Calculated properties

With LAK on r2SCAN geometries, we obtain for an O atom (bonded to 2 Ga and 1 Zn; 2.91 Å from the defect) at an O vacancy holding one H (charge -1; as H on metal; the missing O was bonded to 2 In and 1 Zn; nearest metals In at 2.1 Å, In at 2.1 Å, Zn at 2.2 Å, Zn at 2.7 Å and Zn at 3.6 Å) in low-density amorphous InGaZnO4 (4.75 g/cm³) (remark: such values missed their lab check; a learned potential made the glass; metals trap two of the electrons, and in HSE06 such forms are almost never as stable as charge +1) a ¹⁷O quadrupole coupling constant (C_Q) of -3.84 MHz.

With HSE06 on r2SCAN geometries, we obtain for an O atom (bonded to 1 In and 2 Ga at 1.83 to 2.09 Å) in amorphous ternary oxide containing indium and gallium in a mole ratio of 1 to 1 (undefected host, quenched structure no. 3) (remark: such values missed their lab check; a learned potential made the glass) a ¹⁷O quadrupole coupling constant (C_Q) of 5.97 MHz.

With HSE06 on r2SCAN geometries, we obtain for an O atom (bonded to 2 In and 1 Ga; 2.88 Å from the defect) at an O vacancy holding one H (charge -1; as H on metal; the missing O was bonded to 2 In, 1 Ga and 1 Zn; nearest metals In at 2.1 Å, Zn at 2.1 Å, Ga at 2.1 Å, In at 2.2 Å and Zn at 3.3 Å) in amorphous indium gallium zinc oxide with an atomic ratio of In:Ga:Zn = 2:1:3 (remark: such values missed their lab check; a learned potential made the glass; metals trap two of the electrons, and in HSE06 such forms are almost never as stable as charge +1; includes a lasting rearrangement of the glass) a ¹⁷O quadrupole coupling constant (C_Q) of -5.50 MHz.

Calculations on an O atom (bonded to 2 In and 2 Zn; 2.77 Å from the defect) at interstitial H (charge +1; as a hydroxyl; nearest metals Zn at 2.5 Å, Zn at 2.6 Å, In at 2.7 Å, In at 2.8 Å and Ga at 2.9 Å) in amorphous In-Ga-Zn oxide (In:Ga:Zn = 1:1:2) with LAK on r2SCAN geometries (remark: such values missed their lab check; a learned potential made the glass; includes a lasting rearrangement of the glass) yield a ¹⁷O quadrupole coupling constant (C_Q) of -3.05 MHz.